Simulation summary

Calculations on an O atom (bonded to 1 In, 1 Ga and 2 Zn; 2.70 Å from the defect) at an O vacancy (charge +2; the missing O was bonded to 2 In, 1 Ga and 1 Zn; nearest metals Ga at 2.2 Å, Zn at 2.4 Å, In at 2.4 Å, In at 3.0 Å and Zn at 3.4 Å) in a-InGaZnO4 with HSE06 on r²SCAN geometries (remark: such values missed their lab check; a learned potential made the glass; the sign means little, as η is near 1) yield a quadrupole coupling C_Q of ¹⁷O of -3.26 MHz.